First-principles data

When HfNi5 (Cmmm) (on the lattice of HfPd5) is calculated with HSE12s, the calculated band gap is 0.0 eV.
We ran DFT-r2SCAN on elemental silicon (C2/m, #12) (ε_biax = +3% in the (001) plane) and found that its longest distance from Si to its first shell of neighbours is 2.450 Å and its strain normal to the (001) plane is -1.738 %.
When ordered Rb0.5Cs0.5ScSe2 (P-6m2, #187) is calculated with DFT-PBEsol, the calculated band gap is 1.3 eV.
When Mn3Ir (Pm-3m, #221) is calculated with DFT-HSE06, the density of states within about 0.2 eV of the Fermi level is 0.309 states/eV per atom, the spin polarisation near the Fermi level is -33.68 % and the largest spin moment on one atom is 4.321 μB. Measurements on it find an ordered moment of 2.6 μB (L12 (AuCu3 type), for Mn).
We ran DFT (LDA) on Sr2Pt2In (Immm, #71) (remark: doubtful: it includes the strain energy of another functional's geometry) and found that its energy of formation is -0.8 eV/atom.
We ran DFT-r2SCAN on MgBeCd4Se2Te4 (C2, #5) and found that its longitudinal speed of sound in a polycrystal is 3.607 km/s, its transverse speed of sound in a polycrystal is 1.800 km/s and its elastic Debye temperature is 193.0 K.
We ran DFT-PBEsol on MgGaTlSe2Te2 (C2) and found that its lowest optical phonon at the zone centre (negative if imaginary) is 47.35 cm⁻¹.
We ran DFT-HSE06 on ZnWO4 (P2/c) and found that its shortest distance from O to its first shell of neighbours is 1.779 Å and its longest distance from O to its first shell of neighbours is 2.136 Å.